First-principles data

Q: What does DFT-r2SCAN give for monoclinic SrZnSn2 (#11)?
A: The density of states at the Fermi level with spin-orbit coupling is 0.23 per eV per atom.

Q: What does DFT-r2SCAN give for La2MgAg (P4/mmm)?
A: The ΔE_f is -0.18 eV per atom.

Task: estimate the DFT-r2SCAN result for tetragonal AgIn4 (#87).
Answer: worst-axis ρ_0λ 9.04 ×10⁻¹⁶ Ω m²

Task: estimate the DFT-HSE06 result for monoclinic Ti2Rh2SbAs (#6).
Answer: calculated smallest valence-to-conduction band separation at the same k-point 1.52 eV, bandgap calculated with spin–orbit coupling (SOC) 1.46 eV and calculated smallest direct gap including spin–orbit coupling (SOC) 1.48 eV